{"formula": "TiCr2Mn", "sg": "No. 216", "case": "neutral antisite Cr on the Ti sublattice (Cr(Ti)), pure-element reservoirs, 32-atom supercell", "xc": "MACE-MPA-0 (machine-learned potential)", "formation enthalpy [eV]": 0.28}
{"formula": "MnCo2Si", "sg": "No. 123", "case": "neutral Si vacancy (V(Si)), pure-element reservoirs, 32-atom supercell", "xc": "DFT-r2SCAN", "formation enthalpy [eV]": 4.11}
{"formula": "Pb3SSe2", "sg": "No. 11", "case": "neutral Se vacancy (V(Se)) (site 1 of 2), pure-element reservoirs, 24-atom supercell", "xc": "DFT-PBEsol", "formation enthalpy [eV]": 2.20}
{"formula": "Ti4TaAl5", "sg": "No. 10", "case": "neutral antisite Ta on the Ti sublattice (Ta(Ti)) (next to 8 Al and 4 Ti), pure-element reservoirs, 30-atom supercell", "xc": "DFT-PBEsol", "formation enthalpy [eV]": 0.34}
{"formula": "Hf4InTe8", "sg": "No. 166", "case": "neutral Te interstitial (Te(i)), pure-element reservoirs, 52-atom supercell", "xc": "SCAN+rVV10", "remark": "doubtful: it includes the strain energy of another functional's geometry", "formation enthalpy [eV]": 0.80}
{"formula": "SrCaY4S8", "sg": "No. 160", "case": "neutral O interstitial (O(i)), pure-element reservoirs, 28-atom supercell", "xc": "DFT-r2SCAN", "formation enthalpy [eV]": -1.08}
{"formula": "Mg3Cd3S4Te2", "sg": "No. 8", "case": "neutral S vacancy (V(S)) (site 3 of 4), pure-element reservoirs, 36-atom supercell", "xc": "DFT-HSE06", "remark": "doubtful: it includes the strain energy of another functional's geometry", "formation enthalpy [eV]": 3.02}
{"formula": "BaAu2AgGa", "sg": "No. 119", "case": "neutral Au vacancy (V(Au)), pure-element reservoirs, 25-atom supercell", "xc": "MS0", "remark": "doubtful: it includes the strain energy of another functional's geometry", "formation enthalpy [eV]": 0.75}
{"formula": "Ga6N5P", "sg": "R3", "case": "neutral N vacancy (site 1 of 3), 24-atom cell, from the pure elements", "xc": "DFT-PBEsol", "remark": "doubtful", "formation enthalpy [eV]": 2.96}
{"formula": "Ni7Sn8", "sg": "P2/m", "case": "neutral Sn vacancy (next to 5 Ni and 1 Sn), 30-atom cell, Ni-rich", "xc": "PET-OMat-S (machine-learned potential)", "formation enthalpy [eV]": 1.32}
{"formula": "Ba2Au4Ga3Sn", "sg": "No. 115", "case": "neutral Ba vacancy (V(Ba)), pure-element reservoirs, 30-atom supercell", "xc": "DFT-PBEsol", "formation enthalpy [eV]": 3.38}
{"formula": "ScTaCr4", "sg": "No. 216", "case": "neutral Sc vacancy (V(Sc)), pure-element reservoirs, 24-atom supercell", "xc": "DFT-r2SCAN", "formation enthalpy [eV]": 5.19}